| Compound | Space group | Case | Theory | Remark | Result |
|---|---|---|---|---|---|
| monoclinic HfO2 | P21/c | Rh on Hf's site, charge -2, spin 1/2, about C1 symmetry, nucleus: O with 3 Hf at 2.10 to 2.21 Å and 1 Rh at 2.18 Å, 2.18 Å from the atom with the most spin | r²SCAN on HSE06 geometries | in a test radical the isotropic part was over 25% off the all-electron value | isotropic ¹⁷O hyperfine coupling a -18.6 MHz; axial ¹⁷O hyperfine coupling b (A∥ = a + 2b) -1.90 MHz |
| H-decorated V_N near the interface of h-BN on 1L WSe2 | - | 1.9 Å into the h-BN from interface 1 | TASK | one site in one model; shallow levels aren't counted; includes a wider rearrangement of the stack; its depth differs with its charge | stable charge across the gap of monolayer WSe2 0.00 e |
| N_O-H complex near the a-Al2O3/a-InGaZnO4 interface | - | 2.5 Å into the amorphous InGaZnO4 from interface 1 | HISS | one site in one model; a metastable level in HSE06; the glass itself may hold the carrier; the passivant doesn't stay bonded at the defect; includes a wider rearrangement of the stack; an unsure charge correction; its depth differs with its charge; the same calculation in HSE06 missed its lab check | transition level above valence band of amorphous InGaZnO4 (+4/+3) 3.24 eV |
| amorphous Ga2O3 | - | O atom (bonded to 3 Ga; 2.63 Å from the defect) at an O vacancy (charge +2; the missing O was bonded to 3 Ga; nearest metals Ga at 2.3 Å, Ga at 2.3 Å, Ga at 2.5 Å, Ga at 3.1 Å and Ga at 3.1 Å) | r2SCAN meta-GGA | such values missed their lab check; a learned potential made the glass | quadrupole coupling C_Q of ¹⁷O 5.61 MHz; field-gradient asymmetry η 0.44 |
| (OH + H)/AlN(10-10) (one Al-OH bond per top Al, one N-H bond per top N) | - | surface O atom (bonded to H and Al, and to Hf of the adsorbate; accepting an H bond from N, donating an H bond to O; level with the adsorbate-free surface's top heavy atom) beside reacted Hf(NMe2)4 (split into C6H18HfN3 (on O) and C2H7N (with H from the slab, with no bond to the surface)), coverage 1.08 per nm² | r²SCAN on r²SCAN+rVV10 geometries | the surface is metastable, as it has a lower form; other products may be lower | Bader charge of O (ground state) -1.46 e; Bader charge of O (with the core hole, counting its charge) -0.89 e |
| (001) facet of CuCl2 | - | reaction Cu* + Cl* + CF3COOH(g) → Cu(CF3COO)* + HCl(g) at a top Cu atom (originally bonded to 4 Cl), 1.67 nm² cell | HSE06-D3(BJ)//r²SCAN+rVV10 | not checked against measurements; a lower magnetic state may exist | reaction energy of the ligand's uptake 0.78 eV |
| clean (100) surface of MgO | - | reaction MgCl2(DME)* + 2 H* (on O) → Mg vacancy holding 2 H + MgCl2(DME)(g) (DME = 1,2-dimethoxyethane) at a top Mg atom (originally bonded to 5 O), 1.41 nm² cell | rev-vdW-DF2//r²SCAN+rVV10 | not checked against measurements; a state may be metastable | desorption energy of the etch product 2.41 eV |
| a Si dangling bond (backed by two Si and one O) near the interface of HfSiO4 on Si(001) | - | 0.6 Å into the Si from interface 2, the lower (001) face of Si against HfSiO4, total charge +1, reaction: Si-H → bare Si + H in a nearby bond | r²SCAN + transition-state theory with a kT/h prefactor | one path at one site in one model; the products have a lower arrangement; the same calculation in HSE06 missed its lab check | log10 of the zero-point-corrected reverse rate per second (at 125 °C) 7.9; log10 of the zero-point-corrected reverse rate per second (at 400 °C) 10.2 |
| AuAl2 | Fm-3m | P_i migration, at rest P takes a site of Au and pushes that atom out | PBEsol + harmonic transition-state theory on rescaled r²SCAN geometries and vibrations | not checked against measurements; the lowest interstitial has a host atom off its site, which may take a high barrier to reach; in the undisturbed crystal it would dissolve less, bind to vacancies more strongly and perhaps move faster; most of the impurity would be trapped at vacancies, so a measured diffusivity would be lower; reaching this path from the most stable site may cost more | log10 of the diffusivity in m²/s (100 °C) -20.8; log10 of the diffusivity in m²/s (400 °C) -14.5; log10 of the diffusivity in m²/s (800 °C) -11.5; activation energy of diffusion (Arrhenius slope at 400 °C) 1.05 eV; log10 of the diffusion prefactor D0 in m²/s (400 °C) -6.6 |
| I-covered Ru(0001) at a coverage of 11.9 I atoms/nm², starting from the clean surface | - | removal of one surface atom as RuI2(g), 0.76 nm² cell | RPBE//r²SCAN+rVV10 | not checked against measurements; a rebuilt layer, which a real surface needn't reach; an upper bound | removal energy (at the easiest site found, with any ligands taken from the surface) 1.79 eV |
| the aqueous cleavage of the Si-Ge bond of SiH(GeH3)2-GeH3 (a cluster model of SiGe) by HF with H3O⁺ | - | 3 further explicit waters, etchant at 1 mol/L, its parts already together, direct path with no adduct | LC-ωPBE-D3(BJ)/SMD//B3LYP-D4 | this method missed its lab check; a lower path may exist; ωB97M-V's barriers for Ge and SiGe are far above those from measured etch rates | Gibbs energy barrier at 25 °C (largest rise from the reactants or any minimum reached first) 151.6 kJ/mol; log10 of the Eyring rate per bond in s⁻¹ (25 °C, 1 mol/L of preassociated etchant) -13.8 |
| a-In-Ga-O (cation ratio In:Ga = 2:1) | - | Ga atom (bonded to 4 O; 2.82 Å from the defect) at interstitial H (charge -1; as a hydroxyl; nearest metals In at 2.5 Å, In at 2.6 Å, In at 2.7 Å, Ga at 2.8 Å and Ga at 3.1 Å) | LAK on r²SCAN geometries | such values missed their lab check; a learned potential made the glass; metals trap two of the electrons, and in HSE06 such forms are almost never as stable as charge +1; includes a lasting rearrangement of the glass; the sign means little, as η is near 1 | quadrupole coupling C_Q of ⁷¹Ga 17.9 MHz |
| the gas-phase protolysis Ta((CH3)3CN)(N(CH3)2)3 + H2O2 → Ta((CH3)3CN)(N(CH3)2)2(OOH) + HN(CH3)2 | - | - | ωB97X-D3(BJ) | - | Ta-O distance (new bond in the first product) 2.01 Å; Ta-O Mayer bond order (new bond in the first product) 1.09; Hirshfeld charge on the Ta in the first product 0.67 e; H-N distance (new bond in the second product) 1.01 Å; H-N Mayer bond order (new bond in the second product) 0.98 |
| Ga_Ti defect 0.8 Å beneath the Si/Ti-terminated (210) surface of TiSi | - | axes b < c < a | r²SCAN+rVV10 on rescaled rev-vdW-DF2 geometries | the same calculation in rev-vdW-DF2 missed its lab check on pure metals | substitution energy (Ga taken from gaseous GaH3 minus 3/2 H2, Ti returned to solid Ti) 0.89 eV; segregation energy (from the like site 5.1 Å deep, negative if this site is favored) -1.37 eV |
| aqueous conversion of [Mo(C4H4O6)(H2O)3]⁺ (octahedral, quartet, ligand bound by 1 alcohol OH and 2 carboxyl O, protonated at alcohol O and coordinated alcohol O) to [Mo(C4H5O6)(OH)(H2O)4]⁺ (octahedral, quartet, ligand bound by 1 carboxyl O, protonated at alcohol O ×2 and carboxyl O) | - | balanced by liquid water; ligand, in any protonation state: L-tartrate | PBE0-D3(BJ)/SMD//B3LYP-D4 with no outer waters | not checked against measurements | standard Gibbs energy change at 25 °C 28.5 kJ/mol |
| HF attack on a Si(GeH3)(OH)2-GeH3 cluster representing SiGe with Si–Ge bond rupture in aqueous medium | - | 6 further explicit waters, etchant at 1 mol/L, associative path | PBE0-D3(BJ)/SMD//B3LYP-D4 | this method missed its lab check | Gibbs energy of the product complex relative to the separated reactants (25 °C) -77.7 kJ/mol |
| Nb | Im-3m | self-supporting film (orientation (110), thickness 0.7 nm), 3 atomic layers, with 6.4 O atoms/nm² adsorbed in an ordered layer on the top face, 300 K, current along [001] | r2SCAN meta-GGA | not checked against measurements | ballistic conductance per width 11.5 G₀/nm; ballistic conductance per cross-sectional area 1.27 ×10¹⁵ S/m²; ratio to the bulk's ballistic conductance per area 0.664; ratio to the bulk's conductivity (at the same constant relaxation time) 0.471; ratio to the clean film's ballistic conductance (along the same crystal direction) 0.747 |
| Mo substituting for Si at the (101) twin boundary in MnP-type NiSi | - | 0.99 solute atoms per nm² | DFT (PBEsol) | not checked against measurements; a lower structure may exist | segregation energy from the same sort of site in bulk NiSi (negative if bound) (most stable site) -1.19 eV |
| PtO(cod)* → PtO* + cod* step on the (111) facet of Pt | - | cod: 1,5-cyclooctadiene | harmonic transition-state theory on rev-vdW-DF2 | this method missed its lab check on barriers; a much lower path may exist; DFT didn't follow the whole path | log10 of the forward rate constant in s⁻¹ (200 °C) -5.7; log10 of the forward rate constant in s⁻¹ (300 °C) -2.5; log10 of the forward rate constant in s⁻¹ (400 °C) -0.2; log10 of the backward rate constant in s⁻¹ (300 °C, per site at unit coverages) 2.1 |
| a single Au adatom on Cu(110) under 3% of biaxial compression | - | - | r²SCAN+rVV10 | - | distance to the nearest Cu atom (at its lowest site) 2.56 Å; height above the clean surface's outermost atom (at its lowest site) 1.41 Å; Bader charge (at its lowest site) -0.42 e; magnitude of its Hirshfeld spin moment (at its lowest site) 0.00 μB |
| intermediate in the aqueous cleavage of the Si-O bond of Si(OH)3-OC(O)CH3 (a cluster model of deposited SiO2) by OH⁻ | - | 3 further explicit waters, etchant at 1 mol/L, associative path; at this point: adduct | ωB97M-V/SMD//B3LYP-D4 | - | Si-O Wiberg bond order (bond to the leaving group) 0.38; intrinsic atomic orbital charge on the central Si 1.87 e; intrinsic atomic orbital charge on the leaving O -0.65 e |
| GeSe2 (amorphous) | - | reaction Ge-Se + H2 → Ge-H + H-Se of one molecule with one Ge-Se bond, at one 2.56 Å bond picked for a low transition state, with the attacked Ge bonded to 2 Se, and the leaving Se to 2 Ge at an angle of 111° to the bond, before the molecule comes | r²SCAN+rVV10 | a learned potential made the glass | Bader charge of the attacked Ge 0.72 e; Bader charge of the leaving Se -0.56 e |
| α-quartz SiO2 | - | Re dopant on a Si site, charge +2, spin 1/2, about C2 symmetry, nucleus: O with 2 Si at 1.58 to 1.63 Å, 4.08 Å from the atom with the most spin, mean of 2 alike | PBEsol on HSE06 geometries | - | isotropic ¹⁷O hyperfine coupling a -0.71 MHz; axial ¹⁷O hyperfine coupling b (A∥ = a + 2b) -0.88 MHz; quadrupole coupling eQVzz/h of ¹⁷O -5.29 MHz; net spin on the atom (in its Voronoi cell) 0.004 electrons |
| short-circuited TiN(111)/wz-Al0.86B0.14N(0001)/TiN(111) heterostructure with each electrode terminated by its Ti plane | - | 8 cation planes thick, ordered alloy with zigzag chains of the rarer cation, rock-salt TiN strained to fit the film, single domain | PBEsol with a finer k-mesh on r²SCAN+rVV10 geometries | the same calculation in r2SCAN+rVV10 missed its lab check; an interface reacted; includes any change in the interface's bonding | change in the electron barrier on polarization switching (pointing away from the electrode minus toward it) -0.40 eV |